DFT results

According to ωB97M-V//ωB97X-D3(BJ), gaseous In(SiH3) (name: (silyl)indium) has a ΔE for cation relaxation from the neutral equilibrium structure of -0.30 eV and an energy of the optimised anion relative to the vertically formed anion of -0.06 eV.
According to transition-state theory on PBE0-D3(BJ), the gas-phase reaction InMe2(OiPr) + NH3 → InMe(NH2)(OiPr) + CH4 (remark: not checked against measurements; the barrier from the reactants' complex may be much higher) has a log10 of the pseudo-first-order rate constant in s⁻¹ at 100 Pa of co-reactant and 200 °C of -6.8, a log10 of the pseudo-first-order rate constant in s⁻¹ at 100 Pa of co-reactant and 300 °C of -5.3 and a log10 of the pseudo-first-order rate constant in s⁻¹ at 100 Pa of co-reactant and 400 °C of -4.2.
At the r2SCAN+rVV10 level, GaN (wurtzite), Mg content 25% and Ti content 25% of cation sites (0 GPa, Ga24Mg12Ti12N48 quasirandom supercell, single configuration) (remark: not checked against measurements) shows a static relative permittivity ε_r normal to c at constant strain of 10.99 and a static dielectric constant parallel to c at constant strain, ε_∥^S of 12.77.
At the PBE0-D3(BJ)//ωB97X-D3(BJ) level, the gas-phase dissociative electron attachment e⁻ + SiI(NMe2) → Si(NMe2) + I⁻ (remark: not checked against measurements) shows a thermochemical threshold at 0 K of 0.07 eV.
According to one-shot HSE06 on r2SCAN+rVV10 orbitals and geometries, a free-standing (111) slab of polar orthorhombic (Pca21) ZrO2 with 3 cation layers (c as polar axis, positive polar surface functionalized with OH⁻ and negative one with H⁺, areal density 1 per 46 Å² each) (remark: not checked against measurements; sensitive to the arrangement of H; the k-mesh can miss a band edge) has a surface ionization energy at the positive end of the polarization of 7.30 eV, an ionization energy of the negative polar surface of 6.95 eV, an electron affinity χ of the positively poled surface of 1.98 eV, an E_vac − E_CBM at the negative polar face of 1.63 eV and a theoretical bandgap (counting any surface states) of 5.3 eV.
At the r2SCAN-D4//ωB97X-D3(BJ) level, the gas-phase electron-impact dissociative ionization e + GaOF → GaF⁺ + O + 2e (remark: not checked against measurements) shows a thermochemical threshold at 0 K of 13.48 eV.
According to transition-state theory on r2SCAN+rVV10, the reaction O-H* + HfCp2Me2 → O-Hf(C5H5)2Me* + CH4 (HfCp2Me2 = bis(cyclopentadienyl)dimethylhafnium) on methylated amorphous SiO2 (a model of SiOCH), with 2.8 Si-CH3 and 1.4 OH per nm² (1.45 nm² cell, gas at 10 Pa) (remark: this method missed its lab check on sticking probabilities; one patch of a glass that a learned potential made; the slab may have a lower form) has a log10 of the site-normalized net reaction rate in s⁻¹ at 150 °C, with competing channels neglected of 0.7, a log10 of the site-normalized net reaction rate in s⁻¹ at 250 °C, with competing channels neglected of 0.0, a log10 of the site-normalized net reaction rate in s⁻¹ at 350 °C, with competing channels neglected of -0.5 and a log10 of the site-normalized net reaction rate in s⁻¹ at 450 °C, with competing channels neglected of -0.8.
According to r2SCAN+rVV10, the reaction SiH2(g) → SiH2* (addition to dangling bonds; the Si atom bridges the two sites) at two neighbouring top atoms (bare C and bare C) on otherwise H-passivated 4H-SiC(000-1) (in-plane supercell area 0.98 nm²) (remark: not checked against measurements; a structure isn't fully relaxed) has an E_rxn (product vs. separated reactants) of -5.15 eV.
At the r2SCAN level, an O atom (bonded to 2 In and 1 Ga; 3.44 Å from the defect) at interstitial H (charge +1; as a hydroxyl; nearest metals Ga at 2.4 Å, In at 2.4 Å, Ga at 2.6 Å, Ga at 2.6 Å and In at 2.8 Å) in amorphous In-Ga-O with In:Ga = 2:1 (remark: such values missed their lab check; a learned potential made the glass; includes a lasting rearrangement of the glass) shows a C_Q(¹⁷O) of 3.89 MHz and an asymmetry parameter η of the electric field gradient tensor of 0.67.
According to r2SCAN+rVV10, one HF molecule on free-standing pristine monolayer 1H-MoS2 (remark: r2SCAN+rVV10 missed its lab check on the few such cases measured) has a physical adsorption energy (negative = energetically favorable) of -0.163 eV.
According to CCSD(T)//ωB97X-D3(BJ), vapor-phase Ru(NH3) splitting into one ruthenium atom and NH3 (remark: not checked against measurements; a ground state's spin is unsure; an atom's spin-orbit lowering may be too small) has a ΔE_diss(0 K) of 0.40 eV.
According to r2SCAN, an O atom (bonded to 2 In and 1 Ga; 2.16 Å from the defect) at interstitial H (charge +1; as a hydroxyl; nearest metals Zn at 2.6 Å, In at 2.6 Å, In at 2.6 Å, Zn at 3.0 Å and Ga at 3.0 Å) in a-In–Ga–Zn–O with cation ratio In:Ga:Zn = 2:1:1 (remark: such values missed their lab check; a learned potential made the glass) has a C_Q(¹⁷O) of 4.34 MHz and an asymmetry parameter η of the electric field gradient tensor of 0.87.
According to transition-state theory on rev-vdW-DF2//r2SCAN+rVV10, the reaction Si(NCO)4 → Si(NCO)3* + NCO* on clean (110) facet of Mo (1.12 nm² periodic slab, gas held at 10 Pa) (remark: this method missed its lab check on sticking probabilities; the product can fall back, so it assumes a further step that takes 1 s) has a log10 of the site-normalized net reaction rate in s⁻¹ at 150 °C, with competing channels neglected of -0.4, a log10 of the site-normalized net reaction rate in s⁻¹ at 250 °C, with competing channels neglected of -0.2, a log10 of the site-normalized net reaction rate in s⁻¹ at 350 °C, with competing channels neglected of -0.1 and a log10 of the site-normalized net reaction rate in s⁻¹ at 450 °C, with competing channels neglected of 0.0.
According to scalar-relativistic LDA, an isolated pair of neutral Mn and Br atoms (lowest electronic state found, head-on collision, by centre-of-mass energy) (remark: not checked against measurements) has a minimum approach distance at an energy of 1 eV of 1.674 Å, a minimum approach distance at an energy of 3 eV of 1.609 Å, a minimum approach distance at an energy of 10 eV of 1.465 Å, a minimum approach distance at an energy of 30 eV of 1.269 Å, a minimum approach distance at an energy of 100 eV of 1.014 Å and a minimum approach distance at an energy of 300 eV of 0.792 Å.
According to ωB97X-D3(BJ), the gas-phase silylation MoH2Cp2 + SiH4 → MoH2(SiH3)Cp + CpH has a S(TS) − S(separated reactants) at 298 K and 1 bar on the triplet path of -111.4 J/(mol K) and a zero-point component of ΔH‡ for the S = 1 pathway vs. separated reactants of -7.6 kJ/mol.
At the harmonic transition-state theory on r2SCAN+rVV10//rev-vdW-DF2 level, the dissociation of adsorbed Ti(NH2)Br2 into adsorbed Ti(NH2)Br and Br on the N/Ti-terminated TiN(100) surface (remark: the same calculation in rev-vdW-DF2 missed its lab check on barriers) shows a log10 k_fwd (s⁻¹) at 200 °C of 6.1, a log10 k_fwd (s⁻¹) at 300 °C of 7.2, a log10 k_fwd (s⁻¹) at 400 °C of 8.0 and a log₁₀(k_−1/s⁻¹), reverse step, per site with θ = 1 for each reacting adsorbate, T = 300 °C of 11.1.